Computed values

compound, space group, case, method, remark, result
"Rh thermal ALD on Rh(100) (precursor: RhCp(1,3-butadiene), reactant: H2)", -, "doses: 10 Pa for 2 s then 100 Pa for 10 s, with 5 s purges", a mean-field microkinetic model on rev-vdW-DF2 (worse than guessing on published processes), "this model missed its lab check; the precursor already loosens a ligand as it lands; the model has no sink for the precursor's carbon, so any that stays limits growth; rests on which adsorbates are assumed to crowd each other; the precursor may go on decomposing, so the real window may end far lower; the film may be impure; the window has gaps; near this end, a gap in growth may be false, as a full layer can jam in the model", lowest temperature of the ALD window (scanned from 50 to 400 °C) 200 °C
hydrogenated amorphous silicon-carbon alloy (a-SiC:H) with 42 at.% H (model composition Si40C44H60), -, "reaction Si-Si + CH3OH → Si-OCH3 + H-Si of one molecule with one Si-Si bond, one 2.39 Å target bond screened for a low TS, attacked Si coordinated by 2 C and 2 Si, leaving Si coordinated by 1 H, 2 C and 1 Si at 98°, 116° and 116° to the bond", PBE0-D3(BJ) on r²SCAN+rVV10 geometries, the glass is a bond-switching model, "calculated gap of the cell at Γ (before the molecule comes) 4.35 eV; calculated gap of the cell at Γ (with the molecule beside it, before it reacts) 4.28 eV; calculated gap of the cell at Γ (at the transition state) 3.92 eV; calculated gap of the cell at Γ (in the product) 4.28 eV"
bare Cu(111), -, "C atom (in C2H6In; bonded to 3 H and In; one of 2 alike) of the adsorbed product of the step InMe3 → InMe2* + Me*, coverage 1.14 per nm²", RPBE ΔSCF on r²SCAN+rVV10 geometries, "its lab check passed, but had no case like this; the product may have lower forms", "core-level C 1s binding energy (from the Fermi level, calibrated to one measured line) 283.15 eV"
pristine GaN(10-10), -, "C atom (bonded to O and W; one of 5 alike) of intact adsorbed W(CO)6, at a coverage of 1.01/nm²", r²SCAN ΔSCF on r²SCAN+rVV10 geometries, "its lab check passed, but had no case like this; at best metastable, as a reacted form is lower; less sure, as electrons probably drifted into a level that the hole pulls down", "core-level C 1s binding energy (from the vacuum level of the adsorbate-free surface, calibrated to one measured line) 291.98 eV"
"HF-dosed fluorinated α-Al2O3(0001), 15.3 bridging F/nm² before dosing and 4.4 HF/nm² adsorbed", -, "removal of one surface atom as H2O(g), 1.37 nm² supercell", r²SCAN+rVV10, "not checked against measurements; a rebuilt layer, which a real surface needn't reach; an upper bound", "removal energy (at the easiest site found, with any ligands taken from the surface) 1.66 eV"
amorphous Ga-Zn oxide (Ga:Zn = 1:1), -, "O atom (bonded to 2 Ga and 2 Zn; 3.94 Å from the defect) at interstitial H (charge -1; as a hydroxyl; nearest metals Zn at 2.2 Å, Zn at 2.5 Å, Ga at 2.7 Å, Ga at 2.8 Å and Ga at 3.0 Å)", r2SCAN meta-GGA, "not checked against measurements; a learned potential made the glass; metals trap two of the electrons; without the cell's charged background, about 0.2 eV higher per unit of positive charge; with the core hole its sign may differ", initial-state O 1s binding-energy shift (relative to its element's mean in the defect-free film) -0.09 eV; initial-state O 1s binding-energy shift (relative to the same atom without the defect) 0.02 eV
elementary step *H2 → 2 *H on Mo(110) in the presence of 2.3 adsorbed EtCp per nm², -, supercell area of 1.75 nm², r²SCAN+rVV10//rev-vdW-DF2, the same calculation in rev-vdW-DF2 missed its lab check on clean surfaces' barriers; an adsorbed state may be short-lived; it may split as it lands; the saddle has no imaginary mode on a rigid slab; the saddle is mainly another motion than the bond's breaking, activation barrier from the adsorbed reactant 0.00 eV
tin(IV) sulfide, "P-3m1, No. 164", "brittle cleavage parallel to the (10-10) crystallographic plane, 1T polytype, split across a 1.06 Å interplanar gap, sulfur exposed on both sides", rev-vdW-DF2 on rescaled r²SCAN+rVV10 geometries, not checked against measurements, "relaxed work of separation (both faces together, in the 1×1 cell) 1.045 J/m²; rigid work of separation (both faces together, unrelaxed) 1.532 J/m²; peak traction (in rigid separation, estimated at r2SCAN+rVV10's peak opening) 10.7 GPa"
a free-standing (-111) film of 6 cation layers cut from monoclinic (P21/c) HfO2, -, "with 2 H2O taken up on each face, doped with 1 Ti for Hf per 44 Å² cell, dopants in the second cation layer", r²SCAN+rVV10, not checked against measurements, solution energy (taking up rutile TiO2 and giving off monoclinic HfO2) 0.308 eV per Ti
ordered Hf0.5Zr0.5O2, "Pc, No. 7", "Au incorporated on the Hf sublattice, total magnetic moment 0 μB for q = +1 and 1 μB for q = 0", DD-r²SCAN, such values missed their lab check, emission width at 0 K (electron capture at charge +1) 0.59 eV
one Se atom on free-standing graphene with a divacancy rebuilt as three pentagons and three heptagons, -, -, HSE06-D3(BJ) on r²SCAN+rVV10 geometries, "r2SCAN+rVV10 missed the one such barrier measured; bonds of the sheet break open; partly strain, at r2SCAN+rVV10's lattice constant", energy relative to the free atom (at the transition state for passing through) 3.23 eV
an O vacancy near the interface of amorphous Al2O3 on SnO(001), -, "2.7 Å into the amorphous Al2O3 from interface 1, total charge +1, reaction: H in the O vacancy → the vacancy + H on a nearby anion", HISS, one path at one site in one model; an end point may not be fully relaxed; not checked against measurements, forward barrier 2.45 eV
SiO2/Si0.75Ge0.25(110) interface with the Si0.75Ge0.25 strained to Si, -, "Si dangling bond (backed by three Si, a centre of the Pb family) with N in place of the Si near the interface, Si0.75Ge0.25 side of interface 1, d = 1.0 Å", HSE06 hybrid DFT, one site in one model, "net spin moment (charge state -2) 0.00 μB; length of the N atom's shortest bond, to Si (charge state -2) 1.644 Å; intrinsic atomic orbital (IAO) charge of the N atom (charge state -2) -1.12 e"
amorphous-phase In2O3, -, "H atom (of a hydroxyl; nearest O at 0.973 and 2.02 Å; its O has In at 2.10 Å (which has 6 O), In at 2.27 Å (6 O), In at 2.48 Å (7 O)) at interstitial H (charge +1; as a hydroxyl; nearest metals In at 2.4 Å, In at 2.4 Å, In at 2.5 Å, In at 2.7 Å and In at 3.5 Å)", LAK on r²SCAN geometries, "such values missed their lab check, which had only other elements; a learned potential made the glass; the structure isn't a minimum in HSE06", quadrupole coupling C_Q of ²H 0.271 MHz; field-gradient asymmetry η 0.04
wurtzite AlN, P63mc, "Ca on Al's site next to a vacancy of N, net spin 0 μB at charge 0 and 1 μB at charge -1", HISS, "from an extrapolated curve; such barriers missed their lab check, and real ones can be far lower", classical capture barrier from the configuration-coordinate curves (electron capture at charge 0) 0.10 eV
IGZO, "P2/m, No. 10", "Mn incorporated on the Ga sublattice, Ga and Zn ordered in rows, charge -1, spin 5/2, about Cs symmetry, nucleus: Ga with 5 O at 1.84 to 2.22 Å, 3.33 Å from the atom with the most spin, mean of 2 alike", PBEsol on HSE06 geometries, "the sign means little, as η is near 1", quadrupole coupling eQVzz/h of ⁶⁹Ga 15.2 MHz
germanium-I, -, "In-vacancy complex, at the measured lattice, charge 0, spin 1/2, about C2h symmetry, nucleus: Ge with 4 Ge at 2.45 to 2.48 Å, 4.16 Å from the atom with the most spin, mean of 2 alike", DD-PBE0 on HSE06 geometries, "probably depends on the cell's size; sensitive to the k-mesh; rough, as it's sensitive to the k-mesh; the isotropic part lacks core polarization", isotropic ⁷³Ge hyperfine coupling a -10.3 MHz; axial ⁷³Ge hyperfine coupling b (A∥ = a + 2b) -0.65 MHz
"initially bare MgO(100), with O replaced by 2 F at 11.4 per nm²", -, "recoil ejection of Mg from the surface, momentum imparted along the outward normal to Mg lying 0.45 Å below the uppermost atom and held to the surface by 5 Mg-F bonds, 1.41 nm² surface cell at 0 K", r²SCAN molecular dynamics, not checked against measurements, threshold recoil energy 15.5 eV; ratio of the threshold recoil energy to the frozen-atom removal energy 1.11
TS3 structure for aqueous F⁻ cleavage of the Si-O bond of the SiO2 cluster model Si(OSiH3)F2-OSiH3, -, "6 further explicit waters, etchant at 1 mol/L, associative path; at this point: 2 H transfers", ωB97M-V/SMD//B3LYP-D4, -, Si-O Wiberg bond order (bond to the leaving group) 0.50; intrinsic atomic orbital charge on the central Si 1.91 e; intrinsic atomic orbital charge on the leaving O -0.99 e
Ta(CH3O)5(NH)* decomposition to Ta(CH3O)4(NH)* and CH3O* over the N-terminated (10-11) facet of epsilon-TaN, -, -, optB88-vdW//rev-vdW-DF2, this method puts whole depositions too far uphill, reaction energy (each species adsorbed separately) -1.31 eV
"Cl adsorbed on clean ZrN(100), coverage 19.1 nm⁻²", -, "removal of one surface atom as ZrCl4(g), 0.84 nm² supercell", rev-vdW-DF2//r²SCAN+rVV10, "not checked against measurements; a rebuilt layer, which a real surface needn't reach; an upper bound; its electronic state is in doubt; the slab may be too thin", "removal energy (at the easiest site found, with any ligands taken from the surface) 7.55 eV"
the reaction SiI3CH3* → SiI2CH3* + I* on Si/Ti-terminated C54-TiSi2(131) (axes a < b < c), -, -, r²SCAN+rVV10//rev-vdW-DF2, the same calculation in rev-vdW-DF2 missed its lab check; an adsorbate has partly split; it probably has a faster way to split; further bonds break past the saddle, activation barrier from the adsorbed reactant 0.01 eV
defect complex of an oxygen vacancy and an added sulfur atom near the a-HfO2/a-In2O3 heterointerface, -, "0.0 Å deep in a-HfO2, measured from interface 1", HISS, one site in one model; a lower state of another sort isn't counted; a lower structure may be missing; the defect moves or rebonds away from this site; includes a wider rearrangement of the stack; an unsure charge correction; its depth differs with its charge; not checked against measurements, binding energy (positive if bound) relative to a free S atom (Fermi level at the VBM of amorphous In2O3) 11.50 eV; binding energy (positive if bound) relative to a free S atom (Fermi level at mid-gap of amorphous In2O3) 5.58 eV
a free-standing (101) film of 8 cation layers cut from polar orthorhombic (Pca21) ZrO2, -, "polar axis c, with 5 H2O taken up on each face per 37 Å² cell", r²SCAN+rVV10, not checked against measurements; it may have no barrier to the lower form; only metastable, change from the bulk in the spacing between cation layers 1 and 2 (counted from the polarization's positive face) -7.8 %; change from the bulk in the spacing between cation layers 3 and 4 (counted from the polarization's positive face) 0.8 %; change from the bulk in the spacing between cation layers 4 and 5 (counted from the polarization's positive face) 0.7 %; change from the bulk in the spacing between cation layers 5 and 6 (counted from the polarization's positive face) 1.0 %; change from the bulk in the spacing between cation layers 6 and 7 (counted from the polarization's positive face) 0.8 %